WC gives Y4Sb3Se (Pmm2, No. 25) a calculated electronic band gap of 0.00 eV.
DFT-HSE06 predicts that Sc3InGa2Al4P10 (C2, No. 5) has a calculated electronic band gap of 1.97 eV.
HSEsol predicts that C18H14O2Se2 (P-1, No. 2) (under 1 GPa pressure) has a calculated electronic band gap of 1.00 eV.
DFT-r2SCAN predicts that Sr5Bi2OTe (P4/mmm, No. 123) (under 4.5 GPa pressure) has a calculated electronic band gap of 0.99 eV.
HISS predicts that Ga6AlPSb6 (Imm2, No. 44) has a calculated electronic band gap of 1.30 eV.
DFT-r2SCAN predicts that Pb5CdSe3Te3 (P3m1) (-1.5% biaxial strain in the (11-20) plane) has a calculated electronic band gap of 0.80 eV.
HSEsol predicts that Lu2S3 (lutetium(III) sulfide) (Pnma, No. 62) has a calculated electronic band gap of 1.35 eV. In experiments on Lu2S3 (corundum, R-3c), the band gap is 3.18 eV.
GW (G₀W₀@PBEsol) predicts that C7H3F2N (P21/m) (at 3 GPa) has a calculated electronic band gap of 5.47 eV.
SCC-DFTB+LJ (tight binding) predicts that C22H12N2O2S (P-1, No. 2) (under 2 GPa pressure) has a calculated electronic band gap of 1.48 eV.
HSE06+D3 gives O1-nickel dioxide (P-3m1, No. 164) (uniaxially strained by -0.8% along [1-100]) a calculated electronic band gap of 2.68 eV.
DFT (LDA) predicts that CaPtP6 (C2/m, No. 12) (remark: doubtful: the gap is so narrow that the bands may be crossed or inverted) has a calculated electronic band gap of 0.13 eV.
DFT-PBEsol predicts that Zr2Mo2CN3 (Imm2) has a calculated electronic band gap of 0.00 eV.
DFT-HSE06 gives Pt3Ni3Mg2 (Pmmm, No. 47) a calculated electronic band gap of 0.00 eV.
DFT (LDA) gives CdAl2GeO6 (P-3m1) (on the lattice of ZnAl2GeO6) a calculated electronic band gap of 0.00 eV.
r2SCAN+D3(BJ) predicts that Hf4SnS9Se (P3m1, No. 156) (under 6 GPa pressure) has a calculated electronic band gap of 0.62 eV.
DFT-HSE06 predicts that Mg3NbIr4 (I4/mmm, No. 139) has a calculated electronic band gap of 0.00 eV.
DD-PBE0 predicts that C6H8N10O10 (P-1, No. 2) (under biaxial strain of +1% in the (001) plane) has a calculated electronic band gap of 5.09 eV.
vdW-DF3-opt2 predicts that C12H10Cl2ZnN2O4 (P-1, No. 2) (lattice fixed to that of C12H10Cl2HgN2O4) has a calculated electronic band gap of 2.40 eV.
rev-vdW-DF2 predicts that GaAl2Se3 (C2/m, No. 12) has a calculated electronic band gap of 1.49 eV.
DFT-HSE06 gives Nb3Al2Mo4 (P-3m1, No. 164) (uniaxially strained by -4.5% along [1-100]) a calculated electronic band gap of 0.00 eV.
DFT-HSE06 gives ordered BaSn0.75Ge2.25 (Cm, No. 8) a calculated electronic band gap of 0.00 eV.
DFT (LDA) predicts that CaIn2As2 (P63/mmc) has a calculated electronic band gap of 0.00 eV.
DFT-r2SCAN predicts that TlSe-type TlInS2 (I4/mcm) has a calculated electronic band gap of 1.24 eV. Experimentally, TlInS2 (C2/c) has a band gap of 2.2 eV (indirect).
LDA (VWN) predicts that bcc SF6 (Im-3m) (at 4 GPa) has a calculated electronic band gap of 6.67 eV.